Calculated properties

LC-ωPBE-D3(BJ)/SMD//B3LYP-D4 with no outer waters run on ligand exchange [Co(H2O)6]²⁺ + C3H6NO3⁻ ⇄ [Co(C3H6NO3)(H2O)4]⁺ + 2 H2O in aqueous medium, ligand, in any protonation state: L-serinate (remark: the same calculation in ωB97M-V/SMD missed its lab check; the method's mean absolute error on like measurements is 8.8 log units) finished: log stability constant (log₁₀ K) at 25 °C = 14.6
ωB97M-V/SMD//B3LYP-D4 with 12 explicit outer waters run on reaction [LaF3(H2O)5] + F⁻ ⇌ [LaF4(H2O)3]⁻ + 2 H2O in aqueous solution (remark: this method missed its lab check; the method's mean absolute error on like measurements is 1.8 log units) finished: log stability constant (log₁₀ K) at 25 °C = -2.0, standard Gibbs energy of reaction (Δ_rG°) at 25 °C = 11.5 kJ/mol
PBE0-D3(BJ)/SMD//B3LYP-D4 with 12 explicit outer waters run on reaction of [Cu(H2O)4]⁺ with I⁻ in water to give dissolved [CuI(H2O)3] and H2O (remark: the same calculation in ωB97M-V/SMD missed its lab check; the method's mean absolute error on like measurements is 2.2 log units) finished: log stability constant (log₁₀ K) at 25 °C = 6.0
r2SCAN-D4/SMD//B3LYP-D4 with no outer waters run on aqueous complexation reaction [In(H2O)6]³⁺ + NO3⁻ = [In(NO3)(H2O)5]²⁺ + H2O, ligand, in any protonation state: nitrate (remark: the same calculation in ωB97M-V/SMD missed its lab check; the method's mean absolute error on like measurements is 8.8 log units) finished: log stability constant (log₁₀ K) at 25 °C = 3.5
r2SCAN-D4/SMD//B3LYP-D4 with no outer waters run on the aqueous equilibrium [FeF3(H2O)3] + F⁻ ⇌ [FeF4(H2O)2]⁻ + H2O (remark: the same calculation in ωB97M-V/SMD missed its lab check; the method's mean absolute error on like measurements is 8.8 log units) finished: log stability constant (log₁₀ K) at 25 °C = 16.5
ωB97M-V/SMD//B3LYP-D4 with no outer waters run on ligand exchange [Sn(H2O)5]²⁺ + C2H2N3⁻ ⇄ [Sn(C2H3N3)(OH)(H2O)2]⁺ + 2 H2O in aqueous medium, ligand, in any protonation state: 1,2,4-triazole (remark: this method missed its lab check; the method's mean absolute error on like measurements is 8.1 log units) finished: log stability constant (log₁₀ K) at 25 °C = 15.2, standard Gibbs energy of reaction (Δ_rG°) at 25 °C = -86.8 kJ/mol
LC-ωPBE-D3(BJ)/SMD//B3LYP-D4 with no outer waters run on reaction [Fe(NH3)4(H2O)2]³⁺ + NH3 ⇌ [Fe(NH3)5(H2O)]³⁺ + H2O in aqueous solution (remark: the same calculation in ωB97M-V/SMD missed its lab check; the method's mean absolute error on like measurements is 8.8 log units) finished: log stability constant (log₁₀ K) at 25 °C = 8.3
PBE0-D3(BJ)/SMD//B3LYP-D4 with no outer waters run on [Ga(HO2)(H2O)5]²⁺ + HO2⁻ = [Ga(HO2)2(H2O)4]⁺ + H2O (aqueous), ligand, in any protonation state: peroxide (remark: the same calculation in ωB97M-V/SMD missed its lab check; the method's mean absolute error on like measurements is 8.8 log units) finished: log stability constant (log₁₀ K) at 25 °C = 17.3
ωB97M-V/SMD//B3LYP-D4 with no outer waters run on ligand exchange [Co(H2O)6]²⁺ + C3H6NO2⁻ ⇄ [Co(C3H6NO2)(H2O)4]⁺ + 2 H2O in aqueous medium, ligand, in any protonation state: L-alaninate (remark: this method missed its lab check; the method's mean absolute error on like measurements is 8.1 log units) finished: log stability constant (log₁₀ K) at 25 °C = 13.4, standard Gibbs energy of reaction (Δ_rG°) at 25 °C = -76.4 kJ/mol
r2SCAN-D4/SMD//B3LYP-D4 with 12 explicit outer waters run on aqueous complexation reaction [Mo(H2O)6]³⁺ + NO3⁻ = [Mo(NO3)(H2O)5]²⁺ + H2O, ligand, in any protonation state: nitrate (remark: the same calculation in ωB97M-V/SMD missed its lab check; the method's mean absolute error on like measurements is 1.9 log units) finished: log stability constant (log₁₀ K) at 25 °C = 3.1
ωB97M-V/SMD//B3LYP-D4 with no outer waters run on ligand exchange [Fe(C2H5NO2)(OH)(H2O)4]²⁺ + C2H4NO2⁻ ⇄ [Fe(C2H4NO2)2(H2O)2]⁺ + 3 H2O in aqueous medium, ligand, in any protonation state: glycinate (remark: this method missed its lab check; the method's mean absolute error on like measurements is 8.1 log units) finished: log stability constant (log₁₀ K) at 25 °C = 16.4, standard Gibbs energy of reaction (Δ_rG°) at 25 °C = -93.4 kJ/mol
r2SCAN-D4/SMD//B3LYP-D4 with no outer waters run on displacement of 3 H2O from aqueous [In(H2O)6]³⁺ by one C4H13N3 to form [In(C4H13N3)(H2O)3]³⁺, ligand, in any protonation state: diethylenetriamine (remark: the same calculation in ωB97M-V/SMD missed its lab check; the method's mean absolute error on like measurements is 8.8 log units) finished: log stability constant (log₁₀ K) at 25 °C = 25.5
DLPNO-CCSD(T)/CBS//B3LYP-D4 plus ωB97M-V/SMD solvation with no outer waters run on Ga(HO2)2(H2O)4+ + HO2- = Ga(HO2)3(H2O)2 + 2 H2O (in aqueous solution), ligand, in any protonation state: peroxide (remark: the same calculation in ωB97M-V/SMD missed its lab check; the method's mean absolute error on like measurements is 9.5 log units) finished: log stability constant (log₁₀ K) at 25 °C = 18.8
LC-ωPBE-D3(BJ)/SMD//B3LYP-D4 with no outer waters run on reaction [Cd(HO2)(H2O)5]⁺ + HO2⁻ ⇌ [Cd(HO2)2(H2O)4] + H2O in water, ligand, in any protonation state: peroxide (remark: the same calculation in ωB97M-V/SMD missed its lab check; the method's mean absolute error on like measurements is 8.8 log units; a structure keeps a stray imaginary mode) finished: log stability constant (log₁₀ K) at 25 °C = 6.1
PBE0-D3(BJ)/SMD//B3LYP-D4 with 12 explicit outer waters run on formation of [Co(C3H3NS)(H2O)5]²⁺ from [Co(H2O)6]²⁺ and C3H3NS in aqueous solution with release of H2O, ligand, in any protonation state: thiazole (remark: the same calculation in ωB97M-V/SMD missed its lab check; the method's mean absolute error on like measurements is 2.2 log units) finished: log stability constant (log₁₀ K) at 25 °C = 5.0
r2SCAN-D4/SMD//B3LYP-D4 with no outer waters run on displacement of 2 H2O from aqueous [Ni(C3H2O4)(H2O)4] by C3H2O4²⁻ to form [Ni(C3H2O4)2(H2O)2]²⁻, ligand, in any protonation state: malonate (remark: the same calculation in ωB97M-V/SMD missed its lab check; the method's mean absolute error on like measurements is 8.8 log units) finished: log stability constant (log₁₀ K) at 25 °C = 10.1